Calculated properties

1. metal-insulator-metal stack (amorphous Al<sub>2</sub>O<sub>3</sub>, Mo(110) electrodes, O excess of 6.2 atoms/nm²), Mo atom (bonded to 1 O at 2.06 Å and 9 Mo at 2.59 to 3.24 Å; 4.3 Å from the defect's centre; in the electrode's outer plane) at N on O's site (1.0 Å outside the electrode's outer plane) in a stack: r2SCAN (remark: one small model of the interface; the stack has a lower, rebuilt form; includes a wider rearrangement of the stack; atoms move off their sites) Bader charge on Mo in the ground state 0.27 e
2. interstitial Mo in amorphous Ge<sub>2</sub>As<sub>3</sub>Se<sub>5</sub>, charge +1, mean over cells: r2SCAN (remark: a learned potential made the glass) Bader charge on the molybdenum (Mo) atom at the migration transition state 1.02 e, M<sub>tot</sub> at the migration TS 2 μB, d<sub>NN</sub>(Mo) at the migration transition state 2.45 Å, network deformation energy of the glass in the activated state of the diffusion hop 3.59 eV
3. interstitial Mo in amorphous Y<sub>2</sub>O<sub>3</sub>, charge +4, mean over cells' lowest sites: r2SCAN (remark: a learned potential made the glass) atoms-in-molecules (AIM) charge on Mo 2.15 e, net spin moment 2 μB